Simulation summary

Formula & Case & Functional & Remark & Reaction barrier from the adsorbed state [eV] & Transition-state energy referenced to the reactants at infinite separation [eV] \\
\hline
non-crystalline SiO$_2$ with 4.1 surface OH groups per square nanometer & reaction O-H* + BCl3 → O-BCl2* + HCl, supercell area of 1.45 nm² & rev-vdW-DF2//r2SCAN+rVV10 & r2SCAN+rVV10 missed its lab check on barriers; one patch of a glass that a learned potential made; the slab has a lower form & 0.30 & -0.41 \\